1. brookite TiO2 in Pbca, (010) surface, 13.8 Å film: PET-OMAD-S (machine-learned potential) surface formation energy 1.01 J m⁻²; vs experiment: TiO2 (brookite, Pbca): mean surface energy = 1 J/m² (calorimetry)
2. Rb2HOCl in P21/m, (100) surface, 12.5 Å film: SevenNet-0+D3(BJ) (machine-learned potential) surface formation energy 0.27 J m⁻²
3. strontium magnesium zinc fluoride SrMgZn2F8 in No. 65, (010) facet, 10.6 Å thick: HISS (remark: doubtful: it includes the strain energy of another functional's geometry) surface formation energy 0.41 J m⁻²
4. Ca2CuO2Cl2 in No. 139, (100) facet, 3.8 Å thick: HSEsol (remark: doubtful: it includes the strain energy of another functional's geometry) surface formation energy 0.71 J m⁻²
5. Pd3Cu7 intermetallic in No. 12, (100) facet, 6.4 Å thick: MACE-MPA-0 (machine-learned potential) surface formation energy 1.53 J m⁻²
6. Ir5Rh4 in Immm, (010) surface, 8.1 Å film: DFT (LDA) (remark: doubtful: it includes the strain energy of another functional's geometry) surface formation energy 3.82 J m⁻²
7. iron aluminum silicide Fe3Al2Si in No. 194, (10-10) facet, 4.1 Å thick: DFT (r2SCAN) surface formation energy 1.93 J m⁻²
8. MgV2Rh3 intermetallic in No. 123, (110) facet, 8.0 Å thick: DFT (PBEsol) surface formation energy 2.19 J m⁻²
9. indium aluminum antimonide InAl2Sb3 in No. 5, (100) facet, 20.0 Å thick: SevenNet-l3i5 (machine-learned potential) surface formation energy 0.38 J m⁻²
10. PdAu2Cu2Zn2 intermetallic in No. 12, (001) facet, 6.3 Å thick: DFT (PBEsol) surface formation energy 1.56 J m⁻²
11. YTaN2O in Pmc21, (110) surface, 12.5 Å film: hybrid DFT (HSE06) surface formation energy 1.43 J m⁻²
12. SrRuAlO6 in P312, (11-20) surface, 10.0 Å film: DFT (r2SCAN) (remark: doubtful) surface formation energy 0.64 J m⁻²
13. Ni5Al3 in Pbam, (100) surface, 9.9 Å film: BLYP (remark: doubtful: it includes the strain energy of another functional's geometry) surface formation energy 1.64 J m⁻²
14. CaTaN2 in R-3m, (10-10) surface, 9.1 Å film: DFT (r2SCAN) surface formation energy 2.24 J m⁻²
15. Ti2MoGa2 intermetallic in No. 127, (100) facet, 13.5 Å thick: BEEF-vdW (remark: doubtful: it includes the strain energy of another functional's geometry) surface formation energy 2.12 J m⁻²
16. Zr3ZnIn2 intermetallic in No. 123, (110) facet, 8.7 Å thick: vdW-DF-cx (remark: doubtful: it includes the strain energy of another functional's geometry) surface formation energy 1.65 J m⁻²
17. iridium platinum germanide IrPtGe4 in No. 141, (110) facet, 6.3 Å thick: hybrid DFT (HSE06) (remark: doubtful: it includes the strain energy of another functional's geometry) surface formation energy 1.12 J m⁻²
18. SrCa2Cu9 intermetallic in No. 12, (100) facet, 8.4 Å thick: hybrid DFT (HSE06) (remark: doubtful: it includes the strain energy of another functional's geometry) surface formation energy 0.80 J m⁻²
19. calcium lanthanum phosphide CaLa2P in No. 166, (11-20) facet, 8.0 Å thick: DFT (PBEsol) surface formation energy 0.84 J m⁻²
20. Hf4CoAg intermetallic in No. 123, (110) facet, 6.7 Å thick: DFT (PBEsol) surface formation energy 2.04 J m⁻²
21. BiInO3 in Pnma, (001) surface, 8.4 Å film: r2SCAN+rVV10 surface formation energy 1.09 J m⁻²
22. WPtNi intermetallic in No. 107, (110) facet, 3.8 Å thick: DFT (PBEsol) surface formation energy 2.82 J m⁻²
23. AgInSeTe in No. 160, (11-20) facet, 4.4 Å thick: BEEF-vdW (remark: doubtful: it includes the strain energy of another functional's geometry) surface formation energy 0.14 J m⁻²
24. zirconium telluride ZrTe2 in No. 12, (010) facet, 5.8 Å thick: r2SCAN+SOC (remark: doubtful: it includes the strain energy of another functional's geometry) surface formation energy 0.87 J m⁻²
25. gold tin antimonide AuSn4Sb in No. 15, (010) facet, 8.7 Å thick: hybrid DFT (HSE06) (remark: doubtful: it includes the strain energy of another functional's geometry) surface formation energy 0.49 J m⁻²
26. SrGaAlS4 in P4/nbm, (101) surface, 9.2 Å film: PBEsol+D3(BJ) (remark: doubtful: it includes the strain energy of another functional's geometry) surface formation energy 0.94 J m⁻²
27. Sr3Cd2P4 in C2/m, (010) surface, 4.3 Å film: PET-OMat-S+D3(BJ) (machine-learned potential) surface formation energy 0.91 J m⁻²
28. CsLiTeCl6 in No. 149, (11-20) facet, 6.6 Å thick: r2SCAN+D3(BJ)-ATM+SOC (remark: doubtful: it includes the strain energy of another functional's geometry) surface formation energy 0.24 J m⁻²
29. Sc2SbSe in No. 62, (100) facet, 6.8 Å thick: SevenNet-0 (machine-learned potential) surface formation energy 1.00 J m⁻²
30. Co3PtNi3 intermetallic in No. 176, (0001) facet, 6.1 Å thick: DFT (PBEsol) surface formation energy 2.25 J m⁻²
31. mercury phosphide HgP2 in No. 96, (001) facet, 9.8 Å thick: DFT (PBEsol) surface formation energy 0.41 J m⁻²
32. lithium tin fluoride Li2SnF6 in No. 136, (001) facet, 9.2 Å thick: MS-PBEl (remark: doubtful: it includes the strain energy of another functional's geometry) surface formation energy 0.18 J m⁻²